First-principles data

Q: What does PBE0-D3(BJ)/SMD//B3LYP-D4 give for the aqueous cleavage of the Ge-Ge bond of GeH2(OH)-GeH3 (a cluster model of germanium) by HF (3 further explicit waters, etchant at 1 mol/L, an alternative to the lowest path found, direct path with no adduct) (remark: this method missed its lab check; ωB97M-V's barriers for Ge and SiGe are far above those from measured etch rates)?
A: The Gibbs free energy of activation ΔG‡ at 25 °C for the greatest climb from the reactants or any previously reached minimum is 141.0 kJ mol⁻¹.